Formula  Case  Theory  Remark  Result
gas-phase abstraction Ru(acac)2(CO)2 + OH → Ru(CH3C(O)CHC(CH2)O)(acac)(CO)2 + H2O  acac: acetylacetonate  transition-state theory with Eckart tunneling on r2SCAN-D4//ωB97X-D3(BJ)  not checked against measurements; overstated, as the saddle lies below the reactants  log10 rate constant (cm3 molecule-1 s-1, 100 °C, high-P limit) -9.4; log10 rate constant (cm3 molecule-1 s-1, 200 °C, high-P limit) -10.0; log10 rate constant (cm3 molecule-1 s-1, 300 °C, high-P limit) -10.5; log10 rate constant (cm3 molecule-1 s-1, 400 °C, high-P limit) -10.9
gas-phase abstraction pathway from IrH(CO)4 + Cl to Ir(CO)4 + HCl  -  transition-state theory with Eckart tunneling on r2SCAN-D4//ωB97X-D3(BJ)  not checked against measurements; in ωB97M-V at 300 °C it's limited by collisions, so only an upper bound; overstated, as the saddle lies below the reactants; strong spin-orbit coupling is left out  log10 rate constant (cm3 molecule-1 s-1, 100 °C, high-P limit) -9.4; log10 rate constant (cm3 molecule-1 s-1, 200 °C, high-P limit) -9.4; log10 rate constant (cm3 molecule-1 s-1, 300 °C, high-P limit) -9.3; log10 rate constant (cm3 molecule-1 s-1, 400 °C, high-P limit) -9.3
the gas-phase ligand exchange TaH(CH3)3Cl + SiH4 → TaH2(CH3)3 + SiH3Cl  -  transition-state theory with Eckart tunneling on CCSD(T)//ωB97X-D3(BJ)  not checked against measurements; its basis overbinds saddles with such heavy atoms, so the barrier is probably too low  log10 rate constant (cm3 molecule-1 s-1, 100 °C, high-P limit) -26.6; log10 rate constant (cm3 molecule-1 s-1, 200 °C, high-P limit) -23.9; log10 rate constant (cm3 molecule-1 s-1, 300 °C, high-P limit) -22.0; log10 rate constant (cm3 molecule-1 s-1, 400 °C, high-P limit) -20.7
protolysis reaction RuF5(g) + HN(CH3)2(g) → Ru(N(CH3)2)F4(g) + HF(g)  -  transition-state theory with Eckart tunneling on r2SCAN-D4//ωB97X-D3(BJ)  the same calculation in ωB97M-V missed its lab check on rates; in ωB97M-V at 300 °C it's limited by collisions, so only an upper bound; needs a change of spin, so may be far slower; overstated, as the saddle lies below the reactants  log10 k_inf (quartet channel, T = 100 °C, k_inf in cm3 molecule-1 s-1) -9.4; log10 k_inf (quartet channel, T = 200 °C, k_inf in cm3 molecule-1 s-1) -9.4; log10 k_inf (quartet channel, T = 300 °C, k_inf in cm3 molecule-1 s-1) -9.3; log10 k_inf (quartet channel, T = 400 °C, k_inf in cm3 molecule-1 s-1) -9.3